{"formula": "Nb-Ru-Ni-Al compound NbRu₃Ni₂Al₄", "sg": "Amm2", "case": "(010)-oriented surface, t_film = 4.2 Å", "xc": "PBEsol", "remark": "doubtful", "density of states within about 0.2 eV of the Fermi level [states/eV per atom]": 0.801}
{"formula": "pseudobrookite-type Al₂TiO₅", "case": "Zn_Ti center, sublattice concentration 1/6", "xc": "vdW-DF2", "remark": "doubtful: the moment doesn't fit the electron count, so bands are partly filled on this k-mesh", "net spin moment of the cell [μB]": 0.888, "largest spin moment on one atom [μB]": 0.142}
{"formula": "half-Heusler HoNiBi", "case": "(110)-oriented surface, t_film = 4.5 Å", "xc": "v2-sregTM", "magnetic moment [μB/atom]": 1.3}
{"formula": "A15 Mo3Ge", "sg": "Pm-3n", "case": "Fe substituting for Mo, 1 in 24", "xc": "r2SCAN", "density of states within about 0.4 eV of the Fermi level [states/eV per atom]": 0.502, "spin polarisation near the Fermi level [%]": 1.65, "net spin moment of the cell [μB]": 2.857, "largest spin moment on one atom [μB]": 2.775}
{"formula": "YLu₃Sc₄In₄O₂", "sg": "Amm2", "xc": "PBEsol", "remark": "doubtful: it relaxed to a cell whose proportions differ from the given one's by over 8%", "volume [Å³/atom]": 21}
{"formula": "Sc5HfZn6", "case": "(010) film, about 14 Å thick ({110} on the underlying cubic axes), with Y for the outermost Sc", "xc": "HSEsol", "computed band gap [eV]": 0.0}
{"formula": "Ge₄Si₉C", "sg": "Cm", "xc": "LDA", "density of states within about 0.4 eV of the Fermi level [states/eV per atom]": 0.068}
{"formula": "CaMnF₆ (calcium manganese fluoride)", "sg": "C2/m", "xc": "HSEsol", "computed band gap [eV]": 5.5}
{"formula": "RaAs₂O₆", "sg": "P3̄1m", "case": "(101̄1)-oriented surface, t_film = 3.5 Å", "xc": "PBEsol", "ionization potential [eV]": 6.6}
{"formula": "ordered GaP₀.₈₇₅As₀.₁₂₅", "sg": "Cm", "case": "V_P× center (site 7 of 7), 32 atoms per supercell", "xc": "r2SCAN+rVV10", "computed gap between filled and empty levels [eV]": 0.000}
{"formula": "Zr₃CoSi₂ (zirconium cobalt silicide)", "sg": "Pnma", "case": "(001)-oriented surface, t_film = 10.3 Å", "xc": "GAM", "density of states within about 0.2 eV of the Fermi level [states/eV per atom]": 0.887}
{"formula": "SrCaSb (strontium calcium antimonide)", "sg": "I4/mmm", "xc": "MACE-MPA-0 (machine-learned potential)", "formation energy [eV/atom]": -0.9}
{"formula": "Zr-Ir-Sn compound Zr₆IrSn₂", "sg": "P6̄2m", "case": "Sb_Sn center, sublattice concentration 1/6", "xc": "MACE-MPA-0 (machine-learned potential)", "substitution energy [eV]": -0.5}
{"formula": "InVO₄-V", "case": "Te_V center, sublattice concentration 1/4", "xc": "HSE06", "remark": "doubtful", "computed widest gap near the Fermi level [eV]": 2.104}
{"formula": "Nb₂WAlC₂ (niobium tungsten aluminum carbide)", "sg": "P3m1", "case": "Mo_W center (3-fold site), sublattice concentration 1/8", "xc": "r2SCAN", "remark": "doubtful: the cells may differ in a second way, such as a distortion that only some of them made, so their differences needn't come from the stated change", "density of states within about 0.4 eV of the Fermi level [states/eV per atom]": 0.388}
{"formula": "Pd7InSb2", "sg": "I4/mmm", "case": "(100) surface, 8.0 Å film", "xc": "PBEsol", "surface energy [J/m2]": 1.3}